DFT results

LiPbBr3 (P21/m) | HSE06 | energy of formation -1.3 eV per atom
Pt3Ti2ZrSi3 (P3m1) | SCAN+rVV10 | energy of formation -1.2 eV per atom
Pb2ZrS3Se3 (P3m1) | LDA (remark: doubtful: it includes the strain energy of another functional's geometry) | energy of formation -0.5 eV per atom
Zn2HgCdTe2Se2 (Cm) | GGA-PBEsol | energy of formation -0.4 eV per atom